Calculated properties

hexagonal Li2Ba2PSb (space group P-6m2, No. 187) / r²SCAN / theoretical widest gap in the density of states around E_F 1.103 eV / theoretical energy gap between occupied and unoccupied states 1.103 eV
SnTe2 (space group I4/mmm), Sb substituting for Sn, 1 in 10 / r2SCAN+rVV10 / mean density of states in a window of roughly ±0.4 eV centred on E_F 0.512 states/eV per atom
Ba2CaS3 (space group Immm), (100) surface, 8.6 Å film / HLE17 / conduction band minimum below the vacuum level 1.97 eV
(001) orthorhombic Co2Pd6Ni surface (space group Fmmm, No. 69), thickness t = 11.4 Å / HSE (remark: doubtful: it includes the strain energy of another functional's geometry) / surface energy γ 1.43 J m-2
(110) tetragonal HfZr3CN3 surface (space group P4mm, No. 99), thickness t = 4.6 Å / r2SCAN+SOC (remark: doubtful: it includes the strain energy of another functional's geometry) / surface energy γ 1.68 J m-2
Sc2SbSe (space group C2/m) / r2SCAN+D3(BJ)+SOC / theoretical energy band gap 0.00 eV
(100) monoclinic Ag4ZnIn2 surface (space group C2/m, No. 12), thickness t = 17.4 Å / optB88-vdW / theoretical energy band gap 0.00 eV
tetragonal SnGe4 (space group I4_1/a, No. 88) / HSE (remark: doubtful) / theoretical direct gap E_g,dir 0.316 eV
rhombohedral La2NiZnO6 (space group R-3, No. 148) / DFT-LDA / theoretical energy band gap 0.91 eV
(110) orthorhombic Mo2RhNi surface (space group Pmmm, No. 47), thickness t = 11.0 Å / HISS / theoretical energy band gap 0.00 eV
monoclinic Mg2Cr2O7 (space group C2/m, No. 12) / r2SCAN+rVV10 / m_e* 1.88 m₀
(10-10) hexagonal PtAg5 surface (space group P-62m, No. 189), thickness t = 8.5 Å / HSE (remark: doubtful) / workfunction 4.07 eV
trigonal ZrTaS2Te2 (space group P3m1, No. 156), vanadium incorporated on the Ta sublattice, substitution level 1/4 / PET-OMat-S (machine-learned potential) (remark: doubtful: it includes the strain energy of another functional's geometry) / energy of substitution 0.03 eV
(001) tetragonal Ti4MoC4 surface (space group I4/m, No. 87), thickness t = 6.5 Å / r²SCAN / workfunction 4.08 eV
(001) orthorhombic FeNi2 surface (space group Cmcm, No. 63), thickness t = 3.5 Å / r²SCAN / mean density of states in a window of roughly ±0.2 eV centred on E_F 1.110 states/eV per atom / spin polarisation near the Fermi level -70.60 % / largest local spin magnetic moment μ_spin 3.285 μ_B
Fe5Al8 (space group I-43m), Ti substituting for Fe (12-fold site), 1 in 10 / SevenNet-0 (machine-learned potential) / energy of substitution -0.10 eV
tetragonal Mg12In3Bi (space group P4/mmm, No. 123), neutral Bi-on-Mg antisite defect (site 5 of 5), 32-atom supercell, referenced to the pure elements / GGA-PBEsol / ΔE_f 0.10 eV
(110) tetragonal CaLa4Zn5 surface (space group P4/mmm, No. 123), thickness t = 5.2 Å / vdW-DF2 / workfunction 3.25 eV
Co2PdNi5 (space group Pbam) / r²SCAN / mean density of states in a window of roughly ±0.4 eV centred on E_F 1.088 states/eV per atom / spin polarisation near the Fermi level -75.38 % / largest local spin magnetic moment μ_spin 2.119 μ_B
CsSrBi (space group P4/nmm), K substituting for Sr, 1 in 8 / HSE (remark: doubtful) / theoretical widest gap in the density of states around E_F 0.962 eV / net magnetic moment of the simulation cell (spin only) 1 μ_B
ZrNiGe2 (space group P4/nmm), neutral Zr vacancy, 32-atom cell / r²SCAN / avg. 1NN radial relaxation around the defect (+ outward, − inward) -0.035 angstrom / largest atomic shift in the host crystal 0.085 angstrom
(101) tetragonal Zr2TiGe2 surface (space group P4/mbm, No. 127), thickness t = 11.6 Å / r²SCAN / surface energy γ 2.16 J m-2
ZnIn2SeS3 (space group Cm) / GGA-PBEsol / ΔE_f -0.62 eV atom⁻¹
ScSe (space group P-6m2), (11-20) surface, 5.4 Å film / r²SCAN / workfunction 3.18 eV